Computed values

Compound  System  Theory  Remark  Result
free-standing (011) slab of polar orthorhombic (Pca21) Hf0.5Zr0.5O2 with 8 cation layers  polar axis: c, ordering: alternate Hf/Zr planes, surface substitution: O → 2 F, count on each face: 3 per 37 Å² cell  one-shot HSE06 on r²SCAN+rVV10 orbitals and geometries  not checked against measurements; the k-mesh can miss a band edge  χ (P⁻ surface) 4.49 eV
H-Ge(100) surface (2×1, 1 H on each dimer atom)  etch step (*Ge)2(*GeH)GeBr + HF(g) → (*Ge)2GeBrF + *GeH2 (HF breaking the Ge-Ge dimer bond), cell area 1.28 nm²  r²SCAN+rVV10  its k-points omit Γ, so the gap may be too wide  vacuum-referenced highest occupied eigenvalue of the slab prior to the step -5.21 eV; vacuum-aligned LUMO level of the starting slab -3.82 eV
second transition state in the aqueous cleavage of the In-O bond of In(OH)2(H2O)-OSi(OH)3 (a cluster model of a silicate of In) by HF2⁻  3 further explicit waters, etchant at 1 mol/L, a path on which the metal first binds the new group; at this point: In-F forms  B3LYP-D4/C-PCM  -  In(central)–O(leaving) bond length 2.098 Å; absolute value of the imaginary frequency 97 cm^-1; interatomic distance r(In-F) for the developing bond 2.545 Å; angle between the forming bond and the leaving-group bond 83 deg
pristine monoclinic ZrO2(-111)  Si atom (in C3H9OSi; bonded to O and 3 C) of reacted SiMe3(OH) (split into C3H9OSi (on Zr) and H (on O)), at a coverage of 0.75/nm²  PBEsol ΔSCF on r²SCAN+rVV10 geometries  not checked against measurements; other products may be lower  core-level Si 2p3/2 binding-energy shift (relative to Si bonded to O and 3 C in gaseous SiMe3(OH)) -1.07 eV